Computed values

isolated system of one neutral niobium atom and one neutral cesium atom, lowest electronic state found, classical scattering, repulsive part of the potential, vs. center-of-mass energy; scalar-relativistic r2SCAN (remark: not checked against measurements); MTCS at 100 eV 5.80 Å²; MTCS at 300 eV 3.62 Å²; MTCS at 1000 eV 1.95 Å²; MTCS at 3000 eV 1.05 Å²
AlBrI* → AlI* + Br* on Al/Sc-terminated Al3Sc(111); rev-vdW-DF2 (remark: this method puts whole depositions too far uphill); reaction energy relative to isolated adsorbed species, without coadsorbate interactions -0.12 eV
Ru(EtCp)2 adsorbed on bare NiAl(110), molecular adsorption, coverage 1.08 nm⁻²; r2SCAN+rVV10 (remark: this method missed its lab check); adsorption energy E_ads (negative = exothermic) -0.95 eV
HBr-treated Al2O3(0001) (alpha phase, bare before treatment, 10.2 molecules adsorbed per nm²), reaction HBr(g) → HBr(surface, split or whole), 1.37 nm² supercell; RPBE//r2SCAN+rVV10 (remark: not checked against measurements; a rebuilt layer, which a real surface needn't reach); ΔEr averaged over coverage from 0 to this value -0.33 eV; incremental reaction energy, averaged from 7.3 per nm² up to this coverage 1.45 eV
dissociation of Al(N(CH3)2)2F* into Al(N(CH3)2)F* and N(CH3)2* on Al-terminated γ-TiAl(110); RPBE//rev-vdW-DF2 (remark: this method puts whole depositions too far uphill); reaction energy relative to isolated adsorbed species, without coadsorbate interactions 0.23 eV
gas-phase reaction V(NEt2)4 → V(NHEt)(NEt2)3 + C2H4; ωB97M-V//PBE0-D3(BJ) (remark: not checked against measurements); Δ‡H at 298 K (one step) 265.9 kJ mol⁻¹; Δ‡G (one step, 298 K, 1 bar) 269 kJ mol⁻¹; Δ‡G (one step, 500 K, 1 bar) 269 kJ mol⁻¹; Δ‡G (one step, 700 K, 1 bar) 270 kJ mol⁻¹
hydrogen transfer from adsorbed CH4 to the Si-terminated HfSi(210) surface (b < c < a setting) to form adsorbed CH3; optB88-vdW//rev-vdW-DF2 (remark: the same calculation in rev-vdW-DF2 missed its lab check); activation barrier relative to the adsorbed reactant 1.13 eV; transition-state energy relative to the gas-phase reactant 0.82 eV
O vacancy with added H near the amorphous Al2O3/amorphous InGaZnO4 interface, 5.1 Å from interface 1 on the amorphous Al2O3 side; r²SCAN (remark: one site in one model; shallow levels aren't counted; the passivant doesn't stay bonded at the defect); Fermi-level-independent charge state in the band gap of amorphous InGaZnO4 3 e
bare W(100) slab, one impact of a neutral 8 eV He atom, normally incident, aimed 0.93 Å from a top-layer W atom and 1.44 Å from one 1.5 Å deep, substrate temperature 0 K, depths relative to the highest substrate atom, negative above it; r2SCAN molecular dynamics (remark: one trajectory, not a mean); nearest-neighbor distance dNN of the projectile at 19.6 fs 1.88 Å; nearest-neighbor distance dNN of the projectile at 23.6 fs 1.61 Å; nearest-neighbor distance dNN of the projectile at 32 fs 1.98 Å; nearest-neighbor distance dNN of the projectile at 39.1 fs 2.44 Å; nearest-neighbor distance dNN of the projectile at 42.5 fs 2.75 Å; nearest-neighbor distance dNN of the projectile at 49.4 fs 3.64 Å
the aqueous cleavage of the Si-N bond of Si(CH3)(NH2)2-NHSiH3 (a cluster model of SiCN) by HF, 3 further explicit waters, etchant at 1 mol/L, associative path; ωB97M-V/SMD//B3LYP-D4 (remark: this method missed its lab check); electronic energy of INT3 (adduct) relative to the separated reactants -121.6 kJ mol⁻¹; electronic energy of the fourth transition state relative to the separated reactants (Si-F forms) -80.9 kJ/mol; electronic energy of the adduct formed as the fourth intermediate, taking the reactants at infinite separation as zero -116.1 kJ mol⁻¹; electronic energy of the fifth transition state relative to the separated reactants (H transfer) -78.0 kJ/mol; electronic energy of the fifth intermediate (adduct) relative to the separated reactants -85.8 kJ mol⁻¹; electronic energy of the sixth transition state relative to the separated reactants (H transfer) -75.9 kJ/mol
α-cristobalite SiO2(101) surface with 4.9 single silanol groups per nm², Al atom (in C2H6Al; bonded to 2 C, and to O of the surface) of the adsorbed product of the step O-SiMe3* + Al2Me6 → O-Al2Me5* + SiMe4 (earlier: SiMe3(NMe2) binds at O-H and loses NMe2 as HNMe2), adsorbed at a surface density of 0.61 × 10¹⁴ per cm²; HSE06 ΔSCF on r2SCAN+rVV10 geometries (remark: its lab check passed, but had no case like this; its calibration, in a metal, may not carry over; the product may have lower forms); Al 2p3/2 BE (vs. E_vac of the adsorbate-free surface, one-point calibration to experiment) 78.88 eV
a 5-layer stack of MoS2 in AbA BcB AbA BcB CbC stacking, sites lettered from the bottom, anions in capitals; optB86b-vdW (remark: not checked against measurements); interlayer gap d between layers 1 and 2 from the bottom, measured between facing atomic planes 3.035 Å; interlayer gap d between layers 2 and 3 from the bottom, measured between facing atomic planes 3.036 Å; interlayer gap d between layers 3 and 4 from the bottom, measured between facing atomic planes 3.036 Å; interlayer gap d between layers 4 and 5 from the bottom, measured between facing atomic planes 3.059 Å
adsorbate-free Mo(110), reaction Ta(NMe2)5 → Ta(NMe2)4* + NMe2* (dissociative adsorption), 1.12 nm² supercell; RPBE//r2SCAN+rVV10 (remark: not checked against measurements); reaction energy from separated reactants to product 0.91 eV; E_rxn at the most stable site found (product vs. separated reactants) -0.19 eV
non-crystalline In–Ga–Zn oxide with [In]:[Ga]:[Zn] = 10:1:1, O atom (bonded to 4 In; 2.60 Å from the defect) at interstitial H (charge -1; as H on metal; nearest metals In at 1.8 Å, In at 1.8 Å, In at 3.2 Å, In at 3.3 Å and In at 3.5 Å); r²SCAN (remark: such values missed their lab check; a learned potential made the glass; usually not the lowest form at this charge; includes a lasting rearrangement of the glass); ¹⁷O C_Q 2.60 MHz; asymmetry ηQ of the quadrupole coupling tensor 0.44
gaseous GaCl3(NMe3), name: trichloro(trimethylamine)gallium; ωB97X-D3(BJ); zero-point vibrational energy 3.514 eV
WClBr3 + Cl channel of gas-phase WCl2Br3 dissociation; ωB97M-V//ωB97X-D3(BJ) (remark: not checked against measurements); bond cleavage energy at 0 K 2.57 eV
Rh substituting for Ta in amorphous TaC, site-averaged; r²SCAN (remark: not checked against measurements; a learned potential made the glass; some hops don't start from their lowest state; sites were chosen for an easy hop of the host's atom); activation barrier for a jump into an adjacent vacant Ta site 0.65 eV
the gas-phase dissociative electron attachment e⁻ + Zr(NEt2) → Zr⁻ + NEt2; B2GP-PLYP-D3(BJ)//ωB97X-D3(BJ) (remark: not checked against measurements; a ground state's spin is unsure; an atom's spin-orbit lowering may be too small); thermodynamic threshold (T = 0 K) 3.31 eV
isolated system of one neutral nitrogen atom and one neutral cobalt atom, lowest-lying state found, unrestricted orbitals; scalar-relativistic CCSD(T) (remark: unlike r2SCAN's); N↑ − N↓ at 1.2 Å separation 0.00; N↑ − N↓ at 1.3 Å separation 0.00; N↑ − N↓ at 1.4 Å separation 0.00
aqueous cleavage of the In-O bond of In(OH)2(H2O)-OSn(OH)3 (a cluster model of an oxide of In, Ga, Zn or Sn, such as IGZO or ITO) by HCl, extra explicit H2O: 3, etchant: 1 mol/L, preassociated, pathway: metal binds incoming ligand first; r2SCAN-D4/SMD//B3LYP-D4 (remark: this method missed its lab check; the metal has fewer neighbors than in many solids, so may react far more easily than its film; the metal may hold too few waters; ωB97M-V's barriers on metals are below measured ones; forms with a further bridge, which can be much lower, were left out); Gibbs free energy barrier at 25 °C (largest rise from the reactants or any preceding minimum) 39.1 kJ mol⁻¹; decadic logarithm of the Eyring–Polanyi rate per bond in s⁻¹ at 25 °C with the pre-formed etchant complex at 1 mol dm⁻³ 6.0
F in place of one Ir atom 4.4 Å below the Ir(111) surface; r2SCAN+rVV10 on rescaled rev-vdW-DF2 geometries (remark: the same calculation in rev-vdW-DF2 missed its lab check on pure metals); formation energy of substitutional F on the Ir site relative to HF(g) − 1/2 H2(g) and Ir(s) 4.63 eV
second TS of Si-N bond scission by the H2PO4⁻ ion in aqueous solution (Si(NHSiH3)2F-NHSiH3 cluster model of silicon nitride), 3 further explicit waters, etchant at 1 mol/L, associative path; at this point: H transfer; ωB97M-V/SMD//B3LYP-D4; Wiberg bond index of the Si–N bond to the leaving group 0.61; intrinsic atomic orbital partial charge on the central silicon atom 1.78 e; IAO charge on the leaving N -1.10 e
surface Al vacancy on Al/Hf-terminated HfAl(111) (CrB structure), bulk-truncated surface, most stable termination; GGA-PBEsol (remark: not checked against measurements); E_f,eff (300 °C, stoichiometric bulk reference) 0.94 eV
O-vacancy defect near the interface of an amorphous SiO2 film on amorphous InGaZnO4 (model #2), 2.3 Å from interface 1 on the amorphous InGaZnO4 side; HSE (remark: one site in one model; a metastable level; the glass itself may hold the carrier; includes a wider rearrangement of the stack; this method missed its lab check); Fermi level above the amorphous InGaZnO4 VBM at which charge states +1 and 0 have equal formation energy 2.01 eV